Calculated properties

PBEsol gives SrPdTe (I4_1md, no. 109) a Hill-averaged shear modulus GH of 22.83 GPa, an isotropic Young's modulus in the Voigt–Reuss–Hill (VRH) scheme of 61.15 GPa, an elastic modulus C11 of 93.00 GPa, an elastic modulus C12 of 35.83 GPa, an elastic modulus C13 of 49.08 GPa and an elastic modulus C33 of 129.3 GPa.
PET-OMat-S (machine-learned potential) gives NbV3Cr2Co2 (I4mm, no. 107) a Hill-averaged shear modulus GH of 57.78 GPa, an isotropic Young's modulus in the Voigt–Reuss–Hill (VRH) scheme of 157.6 GPa, a maximum phonon frequency at Γ (simulation cell) of 324.7 cm^-1, a mixing enthalpy with respect to P4/mmm V2CrCo and P4/mmm Nb2CrCo of 29.92 meV atom⁻¹, a Poisson's ratio from the Hill-averaged bulk and shear moduli of 0.364 and a polycrystalline longitudinal sound velocity of 5.970 km/s.
PET-OMat-S (machine-learned potential) predicts that ordered W0.75Mo0.25Si2 (Cmmm, no. 65) has a Hill-averaged shear modulus GH of 159.5 GPa, an isotropic Young's modulus in the Voigt–Reuss–Hill (VRH) scheme of 382.6 GPa and a Poisson's ratio from the Hill-averaged bulk and shear moduli of 0.199.
MACE-MPA-0 (machine-learned potential) gives Ti2Co2Al (P4/mbm, no. 127) a Hill-averaged shear modulus GH of 50.89 GPa, an isotropic Young's modulus in the Voigt–Reuss–Hill (VRH) scheme of 137.1 GPa, an elastic modulus C11 of 209.3 GPa, an elastic modulus C12 of 150.6 GPa, an elastic modulus C13 of 109.3 GPa and an elastic modulus C33 of 196.6 GPa.
PET-MAD-S 1.6 (machine-learned potential) gives FrAlPo2 (C2/c, no. 15) (remark: doubtful: it relaxed to a cell whose proportions differ from the given one's by over 8%) a Hill-averaged shear modulus GH of 6.34 GPa, an isotropic Young's modulus in the Voigt–Reuss–Hill (VRH) scheme of 15.34 GPa, a Poisson's ratio from the Hill-averaged bulk and shear moduli of 0.210, a polycrystalline longitudinal sound velocity of 1.708 km/s, a speed of sound (shear waves, polycrystal) of 1.035 km/s and an elastic Debye temperature θD of 94.44 K.
SevenNet-l3i5 (machine-learned potential) gives V6Ga2CN (C2/m, no. 12) a Hill-averaged shear modulus GH of 66.43 GPa, an isotropic Young's modulus in the Voigt–Reuss–Hill (VRH) scheme of 177.6 GPa, a maximum phonon frequency at Γ (simulation cell) of 672.2 cm^-1, a mixing enthalpy with respect to Cmcm V3GaC and Cmcm V3GaN of -3.078 meV atom⁻¹, a Poisson's ratio from the Hill-averaged bulk and shear moduli of 0.337 and a polycrystalline longitudinal sound velocity of 6.460 km/s.
MACE-MPA-0 (machine-learned potential) predicts that RuIr2Co9 (P-6m2) has a Hill-averaged shear modulus GH of 114.4 GPa, an isotropic Young's modulus in the Voigt–Reuss–Hill (VRH) scheme of 294.7 GPa, an elastic modulus C11 of 423.6 GPa, an elastic modulus C12 of 170.4 GPa, an elastic modulus C13 of 120.9 GPa and an elastic modulus C33 of 414.9 GPa.
MACE-MPA-0 (machine-learned potential) gives SrTlO2Br (P2_1/m, no. 11) a Hill-averaged shear modulus GH of 10.13 GPa, an isotropic Young's modulus in the Voigt–Reuss–Hill (VRH) scheme of 27.47 GPa, a Poisson's ratio from the Hill-averaged bulk and shear moduli of 0.355, a polycrystalline longitudinal sound velocity of 2.933 km/s, a speed of sound (shear waves, polycrystal) of 1.389 km/s and an elastic Debye temperature θD of 158.0 K.
EAM (force field) gives Pt9Ag5Au (Cm) a Hill-averaged shear modulus GH of 51.16 GPa, an isotropic Young's modulus in the Voigt–Reuss–Hill (VRH) scheme of 141.1 GPa, a maximum phonon frequency at Γ (simulation cell) of 191.0 cm^-1, a mixing enthalpy with respect to R-3m Pt3Au2 and R-3m Pt3Ag2 of -3.626 meV atom⁻¹, a Poisson's ratio from the Hill-averaged bulk and shear moduli of 0.379 and a polycrystalline longitudinal sound velocity of 3.830 km/s.
PET-MAD-S 1.6 (machine-learned potential) predicts that Cu2HfS3 (P2_1/m, no. 11) has a Hill-averaged shear modulus GH of 27.28 GPa, an isotropic Young's modulus in the Voigt–Reuss–Hill (VRH) scheme of 70.26 GPa, a Poisson's ratio from the Hill-averaged bulk and shear moduli of 0.288, a polycrystalline longitudinal sound velocity of 3.959 km/s, a speed of sound (shear waves, polycrystal) of 2.162 km/s and an elastic Debye temperature θD of 268.8 K.
r2SCAN+D3(BJ) gives ordered In0.5Ga0.5S0.25Se0.75 (Pm, no. 6) a Hill-averaged shear modulus GH of 16.59 GPa, an isotropic Young's modulus in the Voigt–Reuss–Hill (VRH) scheme of 41.53 GPa and a Poisson's ratio from the Hill-averaged bulk and shear moduli of 0.252.
PET-OMat-S (machine-learned potential) gives TiCo8 (I4/mmm) a Hill-averaged shear modulus GH of 80.06 GPa, an isotropic Young's modulus in the Voigt–Reuss–Hill (VRH) scheme of 209.1 GPa, an elastic modulus C11 of 301.1 GPa, an elastic modulus C12 of 90.06 GPa, an elastic modulus C13 of 146.9 GPa and an elastic modulus C33 of 244.4 GPa.